[r²SCAN] La3Rh4Zn4 [Immm]: PDOS(E_F) of lanthanum 5d orbitals per eV per atom of La = 0.54, PDOS(E_F) of lanthanum 4f orbitals per eV per atom of La = 0.078, PDOS(E_F) of rhodium 4d orbitals per eV per atom of Rh = 0.38, PDOS(E_F) of zinc 3d orbitals per eV per atom of Zn = 0.009
[r²SCAN] Ca2Zn3GaAl4 [P-4m2]: PDOS(E_F) of calcium 3d orbitals per eV per atom of Ca = 0.32, PDOS(E_F) of zinc 3d orbitals per eV per atom of Zn = 0.012, PDOS(E_F) of gallium 4s orbitals per eV per atom of Ga = 0.041, PDOS(E_F) of gallium 4p orbitals per eV per atom of Ga = 0.22, PDOS(E_F) of aluminum 3p orbitals per eV per atom of Al = 0.40